Calculated properties

Compound & System & Method & Remark & Change in vacuum level on surface modification, aligned to the potential in the slab interior [eV] \\
\hline
4H-SiC(0001) with a full H monolayer on the surface Si atoms, after 9.2 nm⁻² of the H have been replaced by I & A = 0.98 nm² per surface cell & r2SCAN+rVV10 & a rebuilt layer, which a real surface needn't reach; on the hexagonally stacked one of this polytype's two terraces; this method missed its lab check on level shifts & 0.76 \\
initially bare tetragonal SrTiO3(001), SrO-ended, after replacing 0.8 O per nm² by 2 Cl each & 1.21 nm² cell & rev-vdW-DF2//r2SCAN+rVV10 & - & 1.52 \\
initially clean m-WO₃(001) after O → 2 Br exchange at 1.8 O sites per nm² & A = 1.08 nm² per surface cell & RPBE//r2SCAN+rVV10 & - & 0.19 \\
free-OH-terminated a-SiO₂ with 0.7 HCl/nm² adsorbed (rearranged structure) & A = 1.45 nm² per surface cell & r2SCAN+rVV10 & a rebuilt layer, which a real surface needn't reach; one patch of a glass that a learned potential made & 0.04 \\